First-principles data

H2O* → OH* + H* on Ru(0001) with 1.3 1,5-cyclooctadiene molecules per nm² preadsorbed, 1.59 nm² cell, cod: 1,5-cyclooctadiene by r2SCAN+rVV10//rev-vdW-DF2 (remark: the same calculation in rev-vdW-DF2 missed its lab check on clean surfaces' barriers) -> activation barrier relative to the adsorbed reactant 0.71 eV, reverse barrier referenced to the products adsorbed separately 1.29 eV
a-La2O3/a-HfO2 interface with a nearby oxygen vacancy, 0.4 Å into the amorphous HfO2 from interface 2, at a site bonded to 3 Hf + 1 La by TASK (remark: one site in one model; not converged with the cell's size; the same calculation in HSE06 missed its lab check) -> effective U for charge state 0 0.77 eV, effective U for charge state -1 0.21 eV
Ti(CH3)Cl3 + SiH2I2 → Ti(CH3)Cl2I + SiH2ClI (gas-phase ligand exchange) by PW6B95-D3(BJ)//ωB97X-D3(BJ) (remark: not checked against measurements) -> enthalpy of reaction at 298 K -0.4 kJ/mol
clean Rh(111), reaction NH2* → NH* + H* (ligand's decomposition on a metal; following NH3 → NH2* + H), 0.99 nm² cell by r2SCAN+rVV10 (remark: not checked against measurements; r2SCAN+rVV10's magnetism here may be an artefact) -> activation barrier 0.96 eV, Ea,rev 1.17 eV
Ga-Zn-O in the amorphous phase (Ga:Zn at. ratio 5:1), O atom (neighbours Ga at 1.83 Å (which has 4 O), Ga at 1.87 Å (5 O), Ga at 1.88 Å (4 O)), defect-free, quenched sample 4, 1 eV broadening, energy scale calibrated to ZnO's measured peak by r2SCAN with half a core hole (remark: such values missed their lab check; a learned potential made the glass) -> leading-edge position of the O K-edge XAS at σ_abs = 0.25 Mb 533.52 eV, O K-edge XAS intensity-weighted average energy (IWAE, 528–548 eV) 539.41 eV, O K-edge NEXAFS peak energy (sole peak) 536.6 eV
a 6-atom Pd cluster on bare CoSi2(111), ending in a Si-Co-Si trilayer, unreacted with the surface by r2SCAN+rVV10 (remark: this method missed its lab check; a larger cell may hold a lower, longer shape; the flat form isn't level) -> ΔE(upright or heaped − flat-lying) 0.85 eV
vanadium nitride (P-6m2), Fe interstitial defect by r2SCAN meta-GGA -> q_Bader(Fe) 0.05 e, Fe site moment, m(Fe) 0 μB, relaxation volume 15.2 Å3, shortest iron-nitrogen distance 1.70 Å, shortest iron-vanadium distance 2.14 Å
wurtzite GaN (P63mc), Sn on Ga's site next to a vacancy of Ga, charge +1, spin 3/2, about Cs symmetry, nucleus: Ga with 4 N at 1.93 to 1.94 Å, 1.94 Å from the atom with the most spin, mean of 2 alike by DD-PBE0 on HSE06 geometries (remark: the ground state is unsure) -> e²qQ/h for ⁶⁹Ga 9.52 MHz, spin density integrated over the atom's Voronoi cell -0.001 electrons
amorphous In-Zn oxide (In:Zn = 1:2), Zn atom (bonded to 4 O; 3.96 Å from the defect) at an O vacancy holding one H (charge -1; as H on metal; the missing O was bonded to 2 In and 2 Zn; nearest metals Zn at 1.9 Å, In at 1.9 Å, Zn at 2.4 Å, In at 2.6 Å and Zn at 3.0 Å) by r2SCAN meta-GGA (remark: not checked against measurements; a learned potential made the glass; it may ionize in a larger cell; metals trap two of the electrons, and in HSE06 such forms are almost never as stable as charge +1; without the cell's charged background, about 0.2 eV higher per unit of positive charge; with the core hole its sign may differ) -> Zn 1s BE shift (initial state only) vs. mean Zn BE of the defect-free film -0.05 eV, ΔEB(Zn 1s, initial state) with respect to the same site in the defect-free cell -0.02 eV
gas-phase protolysis Ir(CH2CHCHCH2)Cp + N2H4 → Ir(CH2CHCHCH2)(NH2NH) + CpH by ωB97M-V//ωB97X-D3(BJ) (remark: this method missed its lab check on activation energies; the saddle lies below the separated products) -> enthalpic barrier at 298 K from infinitely separated reactants along the singlet reaction path 144.0 kJ/mol
anatase TiO2 (I41/amd), vanadium (V, which isn't a vacancy) on Ti's site, net spin 1 μB at charge +2 and 0 μB at charge +1 by DD-r2SCAN + one-dimensional multiphonon theory with HSE06 coupling (remark: the same atoms are lower as another defect; the host also self-traps holes; from an extrapolated curve; such values missed their lab check badly, and real capture can be far faster) -> direct non-radiative multiphonon capture cross-section for holes at 300 K, defect initially in charge state +1 9.9e-16 cm²
Zn-Sn co-doped h-BN-like AlN (25% Zn, 25% Sn of cation sites), constrained to be planar, stress-free, one quasi-random Al24Zn12Sn12N48 cell by DFT-LDA (remark: not checked against measurements) -> ΔE vs. wurtzite (B4) 278.9 meV per formula unit
amorphous Ga-Zn oxide (Ga:Zn = 1:5), O atom (bonded to 1 Ga and 2 Zn at 1.82 to 2.05 Å), defect-free, quenched sample 5 by HSE06 on r2SCAN geometries (remark: such values missed their lab check; a learned potential made the glass) -> ¹⁷O QCC (C_Q) 5.64 MHz
wurtzite ZnO (P63mc), Ag on Zn's site next to S on O's site, charge 0, nearly C3v symmetry, atom: the defect's S, with 3 Zn and 1 Ag as neighbours by r2SCAN meta-GGA -> highest single-atom vibrational wavenumber with all other atoms frozen 328 1/cm, middle principal Einstein frequency of the atom with the rest of the lattice held fixed 317 1/cm, Einstein-oscillator wavenumber ν̃_E for one atom vibrating along its axis of smallest force constant in an otherwise rigid lattice 316 1/cm
AlCl2I* → AlCl2* + I* on the Al-terminated D0₂₃ ZrAl3(110) surface by optB88-vdW//rev-vdW-DF2 (remark: the same calculation in rev-vdW-DF2 missed its lab check; the saddle is mainly another motion than the bond's breaking) -> activation barrier relative to the adsorbed reactant 0.01 eV, apparent activation energy relative to the gas-phase reactant -2.31 eV
pre-reaction complex for the gas-phase abstraction reaction Hf(CH3O)4 + OH → Hf(CH3O)3(HCHO) + H2O, doublet by ωB97X-D3(BJ) -> scissile C–H bond distance 1.11 Å, carbon-hydrogen bond order from Mayer analysis for the bond that the reaction breaks 0.90, O–H separation for the bond created by the reaction 2.41 Å, O–H Mayer BO (bond made in the reaction) 0.00
α-alumina (R-3c), Mn interstitial defect, charge +3, 2 unpaired electrons, no free-carrier scattering, 1e20 defects/cm³ by HSE06 (partly with r2SCAN force constants) + T-matrix and Boltzmann transport (remark: the same calculation in r2SCAN missed its lab check on dopants that give free carriers; the defect's scattering is probably a little low; leaves out scattering by the defect's spin or reorientation) -> mean defect scattering rate of 2 THz phonons 2.7 ns⁻¹, mean defect scattering rate of 3 THz phonons 14 ns⁻¹, mean defect scattering rate of 4 THz phonons 48 ns⁻¹, mean defect scattering rate of 6 THz phonons 310 ns⁻¹, mean defect scattering rate of 8 THz phonons 240 ns⁻¹, mean defect scattering rate of 12 THz phonons 250 ns⁻¹
Sb-doped InGaZnO4 (R3m, 6.25% of Ga sites, 7.7×10²⁰ cm⁻³), crystal with Ga and Zn in separate layers, periodic array of neutral dopants, at the undoped r2SCAN lattice, site symmetry 3m, no spin-orbit coupling by LAK on r2SCAN geometries (remark: not checked against measurements; another form is close in energy, and other methods may prefer it; the conduction band edge is ill-defined) -> shift of the lowest split CBM level upon doping -0.592 eV, spectral weight of the lowest level formed by splitting of the conduction band edge Ec 61 %, ΔEC on doping, 2nd-lowest sublevel of the split edge 0.657 eV, spectral weight of the second-lowest level formed by splitting of the conduction band edge Ec 38 %
one added water molecule (whole or as two hydroxyls) in amorphous In-Ga oxide (In:Ga = 2:1), mean over sites beside voids, Fermi level at the conduction band minimum, against water vapour by r2SCAN meta-GGA (remark: a learned potential made the glass; not checked against measurements, and a related check on crystals missed; without dispersion) -> formation enthalpy, charge 0, dissociated into two hydroxyls -1.17 eV, defect formation energy in charge state 0, molecular (undissociated) form -0.58 eV
InAl3P4 (P-43m), B on P's site, an ordered alloy by DD-RSH-CAM (remark: a charge may not be stable) -> (+4/+1) charge transition level above the VBM 0.06 eV, (+4/+1) charge transition level below the CBM 2.49 eV
IGZO (P2/m), complex of Sn at the In position and an O interstitial, with its cations ordered, on the In site with 6 O neighbours at a mean 2.19 Å, net spin 1 μB at charge 0 and 0 μB at charge -1 by HISS (remark: one charge is never the lowest (negative U); it has rearranged away from the named sites; the pair isn't bound at some charges) -> configuration-coordinate difference ΔQ between the q = 0 and q = -1 equilibrium geometries 8.46 amu^½ Å, max. atomic displacement, 0/-1 1.27 Å
monoclinic ZrO2 (P21/c), Y on Zr's site, net spin 2 μB at charge +1 and 1 μB at charge 0, in a metastable form at charge +1 by HISS (remark: the same atoms are lower as another defect; the host also self-traps holes; such values missed their lab check) -> vertical optical transition energy for hole ionization at q = +1 2.18 eV
β-silicon nitride (P63/m), complex of Ge at the Si position and P at the Si position, charge 0, spin 1/2, about C1 symmetry, nucleus: Si with 4 N at 1.72 to 1.74 Å, 5.93 Å from the atom with the most spin by DD-PBE0 on HSE06 geometries (remark: this charge is never the stable one; the isotropic part lacks core polarization) -> ²⁹Si isotropic hyperfine coupling constant -25.2 MHz, axial spin-dipolar term b of the ²⁹Si A-tensor (A∥ = a_iso + 2b) -1.38 MHz
initially bare Cu2O(111) surface at HBr coverage of 2.4 nm⁻², 1.24 nm² cell by r2SCAN+rVV10 (remark: a rebuilt layer, which a real surface needn't reach; from a provisional projection) -> mean Br-Cu ICOHP for added Br bonded to 2 Cu -2.08 eV, avg. Br-Cu bond order from ICOBI, added Br on 2 Cu 0.34